DFT results

## MgAgAs-type ScAuSn, (1 1 0)-oriented surface, 16.1 Å film
r2SCAN meta-GGA results
average nearest-neighbor distance: 2.767 Å
distance between the top and bottom atomic planes of the slab: 14.22 Å
minimum distance between any two atoms: 2.658 Å

## MgCd3S2Se2 in Cm, (0 1 0)-oriented surface, 4.2 Å film
DFT (PBEsol) results
average nearest-neighbor distance: 2.450 Å
distance between the top and bottom atomic planes of the slab: 2.757 Å
minimum distance between any two atoms: 2.372 Å